Calculated properties

Within PBEsol (partly with r2SCAN force constants) + T-matrix and Boltzmann transport, a P dopant on a N site (P(N)) in beta-Si₃N₄ (N site (Wyckoff 6h), charge state -2, off-centre P, phonon scattering by free carriers excluded, 1×10²⁰ defects cm⁻³, averaged over directions) (remark: the same calculation in r2SCAN missed its lab check on dopants that give free carriers; the defect's scattering is probably a little low; this method makes the pure crystal's conductivity far too high) is found to have a lattice thermal conductivity at 300 K (free paths limited by boundaries to 20 nm) of 14.5 W/(m K), a lattice thermal conductivity at 300 K (free paths limited by boundaries to 100 nm) of 25.5 W/(m K) and a lattice thermal conductivity at 300 K (free paths limited by boundaries to 1000 nm) of 43.3 W/(m K).

An N atom (in C4H13N2Si; bonded to 2 C and Si, and to Zn of the surface) of the adsorbed product of the step SiH(NMe2)3 → SiH(NMe2)2* + NMe2* on bare (101̄0) facet of hexagonal wurtzite ZnO (adsorbed at an areal density of 0.75/nm²) was studied in HSE06 ΔSCF on r2SCAN+rVV10 geometries (remark: not checked against measurements; the product may have lower forms), where its core-level N 1s binding-energy shift (relative to N bonded to 2 C and Si in gaseous SiH(NMe2)3) equals 1.34 eV.

Within ωB97M-V/SMD//B3LYP-D4, the wet-etch step in which HCl in water breaks the Zn-Se bond of the ZnSe cluster model Zn(OH)(H₂O)₂-SeH (pathway with the new ligand coordinating to the metal first, 3 additional explicit waters, preformed etchant complex at 1 mol/L) (remark: this method missed its lab check; the metal has fewer neighbors than in many solids, so may react far more easily than its film; the metal may hold too few waters; ωB97M-V's barriers on metals are below measured ones) is found to have a gas-phase electronic part of the Gibbs energy barrier at 25 °C of 132.7 kJ/mol, a continuum solvation part of the Gibbs energy barrier at 25 °C of -76.2 kJ/mol, a zero-point part of the Gibbs energy barrier at 25 °C of -2.3 kJ/mol, a thermal enthalpy part of the Gibbs energy barrier at 25 °C of -2.2 kJ/mol and an entropic (-TΔS) part of the Gibbs energy barrier at 25 °C of 4.0 kJ/mol.

Within rev-vdW-DF2, COH_ads on iridium (100) is found to have a shortest bond from adsorbate C to surface Ir of 2.16 Å, a C-O bond length within the adsorbate of 1.36 Å and a O-H bond length within the adsorbate of 0.98 Å.